[HSE06] Mg2MnWN4 [P63/mmc]: magnetic moment per atom = 0.00 μB/atom
[r2SCAN] La3Rh2Sb3 [R-3m], (01-15) facet: specific surface energy = 0.68 J/m^2
[DD-r²SCANH] high-pressure clinoenstatite (magnesium metasilicate): DD-r2SCANH minimum direct gap minus fundamental gap = 0.14 eV
[r2SCAN] ordered Ba0.6Ca0.4O [C2/m]: volume per atom = 17.9 Å^3/atom